Simulation summary

ωB97M-V//ωB97X-D3(BJ) predicts that gaseous GeH(iPr) (name: hydrido(isopropyl)germanium) (remark: not checked against measurements) has an EA_ad of 0.84 eV. CCSD(T)//ωB97X-D3(BJ) predicts that gaseous BMe2Cl (name: chlorodimethylborane) (remark: not checked against measurements; the ion is at best metastable) has an EA_ad of -0.39 eV and an anion VDE of 0.40 eV. PBE0-D3(BJ)//ωB97X-D3(BJ) gives gaseous c-Si6H12 (name: cyclohexasilane) (remark: this method's mean absolute error is over its lab check's limit) an EA_ad of 0.30 eV. B2GP-PLYP-D3(BJ)//ωB97X-D3(BJ) predicts that gaseous Zn(OH)(Me-amd) (name: (N,N'-dimethylacetamidinato)(hydroxo)zinc) (remark: not checked against measurements; the ion is at best metastable; a dipole-bound anion wouldn't show in this basis) has an EA_ad of -0.28 eV. B2GP-PLYP-D3(BJ)//ωB97X-D3(BJ) predicts that gaseous Mo(EtCp)2H2 (name: bis(ethylcyclopentadienyl)dihydridomolybdenum) (remark: not checked against measurements; the ion is at best metastable) has an EA_ad of -0.72 eV and an anion VDE of 0.51 eV. ωB97M-V//ωB97X-D3(BJ) predicts that gaseous CH3C(CH)CH3 (remark: not checked against measurements) has an EA_ad of 0.76 eV. r²SCAN-D4//ωB97X-D3(BJ) predicts that gaseous TiI2 (name: titanium diiodide) (remark: not checked against measurements; a ground state's spin is unsure) has an EA_ad of 1.77 eV. ωB97M-V//ωB97X-D3(BJ) predicts that gaseous SnH2(NCO) (name: dihydrido(isocyanato)tin) (remark: not checked against measurements) has an EA_ad of 2.68 eV. CCSD(T)//ωB97X-D3(BJ) predicts that gaseous SiEtF (name: ethylfluorosilicon) has an EA_ad of 0.44 eV. r²SCAN-D4//ωB97X-D3(BJ) gives gaseous GaS (name: gallium monosulfide) (remark: this method's mean absolute error is over its lab check's limit) an EA_ad of 2.66 eV. PBE0-D3(BJ)//ωB97X-D3(BJ) gives gaseous TiCl2(NH3) (name: amminedichlorotitanium) (remark: not checked against measurements; a ground state's spin is unsure) an EA_ad of 0.50 eV and an anion VDE of 0.54 eV. r²SCAN-D4//ωB97X-D3(BJ) predicts that gaseous AlMe(OH2) (name: aqua(methyl)aluminium) (remark: not checked against measurements; more diffuse functions might bind the anion more; the ion is at best metastable; a dipole-bound anion wouldn't show in this basis) has an adiabatic electron affinity EA_ad (anion fragments into a weakly bound complex) of 0.18 eV. B2GP-PLYP-D3(BJ)//ωB97X-D3(BJ) gives gaseous TiF2Cl (name: chlorodifluorotitanium) (remark: not checked against measurements; a ground state's spin is unsure) an EA_ad of 1.38 eV and an anion VDE of 1.85 eV. r²SCAN-D4//ωB97X-D3(BJ) predicts that gaseous ZrCpF (name: (cyclopentadienyl)fluorozirconium) (remark: not checked against measurements; a ground state's spin is unsure) has an EA_ad of 0.67 eV and an anion VDE of 0.70 eV. ωB97M-V//ωB97X-D3(BJ) predicts that gaseous Ta(NEt)Br2 (name: dibromo(ethylimido)tantalum) (remark: not checked against measurements; a ground state's spin is unsure; spin-contaminated) has an EA_ad of 1.51 eV. B2GP-PLYP-D3(BJ)//ωB97X-D3(BJ) predicts that gaseous Mn(CO)3 (name: tricarbonylmanganese) (remark: not checked against measurements; spin-contaminated; a ground state's spin is unsure) has an EA_ad of 0.64 eV.